## ScZr4Se8 (scandium zirconium selenide) in R-3m
r2SCAN results
D(E) averaged from about 0.4 eV below to about 0.4 eV above E_F: 0.419 states/eV per atom

## rhombohedral HoOF
MS1 results
net spin moment: 1.33 μB/atom

## Sc5Si3 (scandium silicide) in P63/mcm
PBEsol results
lattice constant a: 7.826 angstrom
length of lattice vector c: 5.751 angstrom
observed: a = 7.861, c = 5.812 Å (Mn5Si3 type)

## (100) HfSeTe surface in F-43m, slab thickness = 9.7 Å
r2SCAN results
CBM depth below vacuum: 4.96 eV

## Al2GeSiO7 in Cc, neutral O vacancy (site 4 of 7), 44-atom cell
HSE06 results
calculated largest gap near E_F: 5.230 eV
calculated gap between the highest occupied and lowest unoccupied levels: 5.230 eV

## V-Pt-Au compound V2Pt9Au in P4/mmm, neutral Pt-site vacancy (site 3 of 4), simulation box of 24 atoms
AM05 results
D(E) averaged from about 0.4 eV below to about 0.4 eV above E_F: 1.025 states/eV per atom
spin polarization near E_F: 11.78 %
max. atomic spin moment m_s: 0.525 μ_B

## ScGe in I41/amd
HISS results
D(E) averaged from about 0.2 eV below to about 0.2 eV above E_F: 0.567 states/eV per atom

## Cs2Ti2Te3Se in P1
HSE06 results
net spin moment: 0.25 μB/atom

## Cu-Sn compound CuSn2 in Fm-3m, (311) face, slab thickness = 9.6 Å
HSE06 results
electron work function: 4.17 eV

## Zr2TiNbN4 (zirconium titanium niobium nitride) in P4mm, N-site Cl (next to 4 Nb, 1 Ti and 1 Zr), 1 out of 16
HSE06 results
ΔE_sub: 4.50 eV

## Cs2CdSnCl6 (cesium cadmium tin chloride) in Fm-3m, Cl-site I, 1 out of 18
r2SCAN results
calculated largest gap near E_F: 2.053 eV
calculated gap between the highest occupied and lowest unoccupied levels: 2.053 eV

## Sr2AuSb (strontium gold antimonide) in Fm-3m, neutral Sr-site vacancy, vs. pure elements, 32 atoms/cell
SevenNet-l3i5 (machine-learned potential) results
formation energy: 2.27 eV